Computed values

ordered Sr<sub>0.5</sub>Ba<sub>0.5</sub>Br [R-3m]
functional: DFT-r2SCAN
density: 3.371 g/cc
average nearest-neighbour interatomic distance: 3.157 Å
length of lattice vector a: 4.858 Å
c: 27.82 Å
mean distance between the barium site and the 2 closest atoms: 3.285 Å